First-principles data

DFT (r2SCAN) predicts that the (112) surface of LiGaGe2N4 (I-42m) has a surface energy of 2.2 J/m^2.
r²SCAN+U gives the (1 -1 1) facet of GaMn2Na5F12 (P-1) a surface energy of 0.5 J/m^2.
DFT (r2SCAN) predicts that the (10-11) surface of Ti5Ga2C3 (R-3m) has a surface energy of 2.3 J/m^2.
DFT (r2SCAN) predicts that the (0 1 1) facet of Zn2I5Cl (Pmma) has a surface energy of 0.0 J/m^2.